DFT results

crystal; space group; functional; formation energy E_f of the most favorable swap defect between two different elements [eV]
Fe3GaSi2; P6/mmm; r²SCAN; 0.65